Crystal & System & Functional & Remark & Neutral SiCl removal energy at frozen geometry [eV] \\
\hline
Si(111), with one H on each top Si atom, then modified (H replaced by Cl: 0.9 per nm²) & recoil ejection of SiCl from the surface, kick along the outward normal to the group SiCl as a whole, which has 3 Si-Si bonds to the surface and whose Si lies 2.09 Å below the highest atom, 1.15 nm² cell at 0 K & HSE06 on r²SCAN geometries & the same calculation in r2SCAN missed its lab check on differences between elements' cohesive energies & 6.43 \\